r2SCAN meta-GGA gives TlCdO(PO₄) [C2/c] an electron effective mass of 0.36 m₀.
HSE06 hybrid DFT gives ZnTiW(PO₄)₃ [R3c] a calculated energy band gap of 0.5 eV.
r2SCAN meta-GGA predicts that Zr₂SnSb₃ [P4̄m2] has a Fermi-level DOS including spin-orbit effects of 0.31 per eV per atom.
r2SCAN meta-GGA gives HfNi4Rh [F-43m] a Vzz at the Hf nucleus of 0.00 ×10²¹ V/m², a Vzz at the Ni nucleus of 1.01 ×10²¹ V/m², a η of the EFG at Ni of 0.00, a magnitude of CQ(Ni) of 3.95 MHz, a max. NQR freq. (Ni) of 1.97 MHz and a Vzz at the Rh nucleus of 0.00 ×10²¹ V/m².
r2SCAN meta-GGA predicts that LiCuAl₂S₄ [I4̄] has a me* (DOS) of 0.44 m₀, an effective density of states at the conduction band edge at 300 K of 7.4e+18 cm^-3, an energy of the next conduction band above the lowest one of 0.32 eV, a hole mass of 5.9 m₀, a hole DOS effective mass of 15 m₀ and a Nv at 300 K of 1.5e+21 cm^-3.
r2SCAN meta-GGA predicts that CoAl₃ [Pnma] has an elastic constant C11 of 245 GPa, an elastic constant C12 of 52.9 GPa, an elastic constant C13 of 124 GPa, an elastic constant C22 of 260 GPa, an elastic constant C23 of 99.3 GPa and an elastic constant C33 of 129 GPa.
r2SCAN meta-GGA predicts that CaAgZn [Pnma] has a Vzz at the Ca nucleus of 0.45 ×10²¹ V/m², a η of the EFG at Ca of 0.09, a magnitude of CQ(Ca) of 0.440 MHz, a max. NQR freq. (Ca) of 0.094 MHz, a Vzz at the Ag nucleus of 4.13 ×10²¹ V/m² and a η of the EFG at Ag of 0.22.
r2SCAN+rVV10 predicts that RbTl₂CdCl₅ [Immm] has an electron effective mass of 0.39 m₀.
r2SCAN meta-GGA predicts that CuCrHfS₄ [Imma] has a calculated minimum vertical gap between the valence and conduction bands of 0.47 eV and a calculated fundamental gap including spin–orbit effects of 0.47 eV.
r2SCAN meta-GGA gives Ga2SeO6 [P42/mnm] a me* (DOS) of 0.26 m₀, an effective density of states at the conduction band edge at 300 K of 3.3e+18 cm^-3, an energy of the next conduction band above the lowest one of 1.60 eV, a hole mass of 1.6 m₀, a hole DOS effective mass of 1.6 m₀ and a Nv at 300 K of 5.1e+19 cm^-3.
r2SCAN meta-GGA predicts that Zr₃Mn₂Rh [P4/mmm] has a mean Zr Bader volume of 16.0 Å^3, a mean Mn Bader volume of 19.9 Å^3 and a mean Rh Bader volume of 22.2 Å^3.
r2SCAN meta-GGA predicts that Sc₆PN₂S₃ [C2/m] has an avg. Im ε_inter for λ from 800 to 2500 nm of 15.
r2SCAN meta-GGA predicts that Ag₂Mg₂SeO₆ [C2/m] has a me* (DOS) of 0.55 m₀, an effective density of states at the conduction band edge at 300 K of 1e+19 cm^-3, an energy of the next conduction band above the lowest one of 2.72 eV, a hole mass of 2.0 m₀, a hole DOS effective mass of 2.9 m₀ and a Nv at 300 K of 1.3e+20 cm^-3.
r2SCAN meta-GGA gives ScCo₂Ga₃ [Cmcm] (remark: With all its spins parallel, the crystal lies 4.7 meV per spin above this order in r2SCAN, which is far less than in the model. So its spins don't follow the model, and none of these values can be relied on) a site-averaged Co spin moment (incl. induced contributions) of 0.47 μ_B.
r2SCAN meta-GGA gives VNi₆Ir [Amm2] a Vzz at the V nucleus of 2.49 ×10²¹ V/m², a η of the EFG at V of 0.31, a magnitude of CQ(V) of 3.13 MHz and a max. NQR freq. (V) of 0.664 MHz.
r2SCAN+rVV10 gives CuIn₅Se₈ [C2] a hole effective mass along [100] of 0.40 m₀, a b-axis hole mass mh,b of 1.4 m₀ and a hole effective mass along [001] of 6.1 m₀.